Computed values

Within r2SCAN ΔSCF on r2SCAN+rVV10 geometries, a surface Si atom (bonded to 4 Ni and Si, and to F of the adsorbate; 0.1 Å above the adsorbate-free surface's top heavy atom; one of 2 alike) beside reacted WF6 (split into F5W (on Si) and F (on Si)) on pristine NiSi(010) in the Pnma setting with b as the smallest lattice parameter (areal coverage of 0.89 per square nanometer) (remark: its lab check passed, but had no case like this; the thin slab distorts; the surface is metastable, as it has a lower form; other products may be lower) is found to have a core-level Si 2p3/2 binding energy (from the Fermi level, calibrated to one measured line) of 100.02 eV, a core-level Si 2p3/2 binding-energy shift (relative to the substrate's own line) of 0.46 eV, an initial-state part of the Si 2p3/2 shift (relative to the substrate's own line) of 0.17 eV and a final-state (screening) part of the Si 2p3/2 shift (relative to the substrate's own line) of 0.29 eV.

A surface Si atom (bonded to 3 Si, and to Ga of the adsorbate; level with the adsorbate-free surface's top heavy atom) beside the adsorbed product of the step Si-H* + GaMe3 → Si-GaMe2* + CH4 on H-terminated Si(100)-(2×1) (one H per dimer atom) (areal coverage of 0.85 per square nanometer) was studied in HSE06 ΔSCF on r2SCAN+rVV10 geometries (remark: its lab check passed, but had no case like this; the product may have lower forms), where its core-level Si 2p3/2 binding energy (from the vacuum level of the adsorbate-free surface, calibrated to one measured line) equals 103.78 eV and its core-level Si 2p3/2 binding-energy shift (relative to the substrate's own line) equals -0.13 eV.

A surface Si atom (bonded to 3 Co and 3 Si, and to F of the adsorbate; level with the adsorbate-free surface's top heavy atom) beside reacted SF6 (split into F3S (on Co) and 3 × F (on Si)) on bare CoSi2(111), ending in a Si-Co-Si trilayer (coverage 0.91 per nm²) was studied in r2SCAN ΔSCF on r2SCAN+rVV10 geometries (remark: its lab check passed, but had no case like this; other products may be lower), where its core-level Si 2p3/2 binding energy (from the Fermi level, calibrated to one measured line) equals 100.20 eV, its core-level Si 2p3/2 binding-energy shift (relative to the substrate's own line) equals 0.81 eV, its initial-state part of the Si 2p3/2 shift (relative to the substrate's own line) equals 0.56 eV and its final-state (screening) part of the Si 2p3/2 shift (relative to the substrate's own line) equals 0.25 eV.

Within PBEsol ΔSCF on r2SCAN+rVV10 geometries, a surface Si atom (bonded to H and 2 Si, and to C of the adsorbate; 0.1 Å below the adsorbate-free surface's top heavy atom) beside reacted InMe3 (split into CH3In (on Ge) and 2 × CH3 (on Si)) on H:Si0.5Ge0.5(100)-(2×1) with both atoms of every dimer singly H-terminated (areal coverage of 0.82 per square nanometer) (remark: its lab check passed, but had no case like this; one random arrangement of the alloy; other products may be lower) is found to have a core-level Si 2p3/2 binding energy (from the vacuum level of the adsorbate-free surface, calibrated to one measured line) of 104.30 eV and a core-level Si 2p3/2 binding-energy shift (relative to the substrate's own line) of 0.22 eV.

Within PBEsol ΔSCF on r2SCAN+rVV10 geometries, a Si atom (in C4H13N2Si; bonded to H and 2 N, and to N of the surface) of the adsorbed product of the step N-H* + SiH(NMe2)3 → N-SiH(NMe2)2* + HNMe2 on (0001)-oriented β-Si3N4 with surface concentrations of 6.0 × 10¹⁴ NH2/cm² and 6.0 × 10¹⁴ NH/cm² (areal coverage of 0.67 per square nanometer) (remark: its lab check passed, but had no case like this; the product may have lower forms) is found to have a core-level Si 2p3/2 binding energy (from the vacuum level of the adsorbate-free surface, calibrated to one measured line) of 105.01 eV and a core-level Si 2p3/2 binding-energy shift (relative to the substrate's own line) of 0.46 eV.

Within PBEsol ΔSCF on r2SCAN+rVV10 geometries, a Si atom (in C2H6ClSi; bonded to 2 C and Cl, and to Ni of the surface) of reacted SiMe2Cl2 (split into C2H6ClSi (on Al and Ni) and Cl (on Al and Ni)) on bare NiAl(110) surface (areal coverage of 1.08 per square nanometer) (remark: its lab check passed, but had no case like this; other products may be lower) is found to have a core-level Si 2p3/2 binding energy (from the Fermi level, calibrated to one measured line) of 100.35 eV.

A Si atom (in C3H9Si; bonded to 3 C, and to O of the surface) of reacted SiMe3Cl (split into C3H9Si (on O) and Cl (on Hf)) on hydroxylated monoclinic HfO2(-111), with 2.3 terminal OH and 2.3 bridging OH per nm² (coverage 0.76 per nm²) was studied in PBEsol ΔSCF on r2SCAN+rVV10 geometries (remark: its lab check passed, but had no case like this; other products may be lower), where its core-level Si 2p3/2 binding energy (from the vacuum level of the adsorbate-free surface, calibrated to one measured line) equals 106.20 eV.

Within r2SCAN ΔSCF on r2SCAN+rVV10 geometries, a Si atom (in H8NSi3; bonded to 3 H and N; one of 2 alike) of the adsorbed product of the step O-H* + SiH3(NSi2H6) → O-SiH2(NSi2H6)* + H2 on amorphous SiO2 surface at a coverage of 4.1 OH per nm² (areal coverage of 0.69 per square nanometer) (remark: its lab check passed, but had no case like this; one small patch, and a learned potential made the glass; the surface is metastable, as it has a lower form; the product may have lower forms) is found to have a core-level Si 2p3/2 binding energy (from the vacuum level of the adsorbate-free surface, calibrated to one measured line) of 106.65 eV, a core-level Si 2p3/2 binding-energy shift (relative to the substrate's own line) of -2.21 eV, an initial-state part of the Si 2p3/2 shift (relative to the substrate's own line) of -1.98 eV and a final-state (screening) part of the Si 2p3/2 shift (relative to the substrate's own line) of -0.23 eV.

Within PBEsol ΔSCF on r2SCAN+rVV10 geometries, a surface Si atom (bonded to 2 Si and 3 Ti, and to 2 Si of the adsorbate; 0.1 Å below the adsorbate-free surface's top heavy atom) beside reacted Si2Cl6 (split into Cl2Si2 (on Si and Ti), 3 × Cl (on Ti) and Cl (on Si and Ti)) on clean C54 TiSi2(001) surface (areal coverage of 0.64 per square nanometer) (remark: its lab check passed, but had no case like this; the thin slab distorts; the surface is metastable, as it has a lower form; other products may be lower) is found to have a core-level Si 2p3/2 binding energy (from the Fermi level, calibrated to one measured line) of 99.52 eV and a core-level Si 2p3/2 binding-energy shift (relative to the substrate's own line) of 0.36 eV.

Within r2SCAN ΔSCF on r2SCAN+rVV10 geometries, a Si atom (in SiH3; bonded to 3 H, and to 3 Mo of the surface) of the adsorbed product of the step SiH4 → SiH3* + H* on bare (110)-oriented molybdenum surface (areal coverage of 0.89 per square nanometer) (remark: its lab check passed, but had no case like this; the product may have lower forms) is found to have a core-level Si 2p3/2 binding energy (from the Fermi level, calibrated to one measured line) of 99.69 eV.

A Si atom (bonded to N and 3 C) of gaseous trimethyl(pyrrolidino)silane (SiMe3(NC4H8)) (isolated molecule) was studied in HSE06 ΔSCF on r2SCAN+rVV10 geometries, where its core-level Si 2p3/2 binding energy (from the vacuum level, calibrated to one measured line) equals 105.73 eV and its core-level Si 2p3/2 binding-energy shift (relative to Si bonded to 4 H in gaseous SiH4) equals -1.37 eV.

Within HSE06 ΔSCF on r2SCAN+rVV10 geometries, a Si atom (bonded to 3 H and Si; one of 4 alike) of gaseous neopentasilane (Si5H12) (free molecule) is found to have a core-level Si 2p3/2 binding energy (from the vacuum level, calibrated to one measured line) of 106.30 eV and a core-level Si 2p3/2 binding-energy shift (relative to Si bonded to 4 H in gaseous SiH4) of -0.80 eV.